Simulation summary

[r2SCAN] bromellite (BeO), Ta_i (remark: the spin is unsure; a lower state may be missing; the guest may have taken a host atom's site; this charge state isn't settled): local magnetic moment on the Ta atom in charge state +4, within its PAW sphere = 0.53 μB, local magnetic moment on the Ta atom in charge state +3, within its PAW sphere = 1.16 μB, local magnetic moment on the Ta atom in charge state +1, within its PAW sphere = 1.22 μB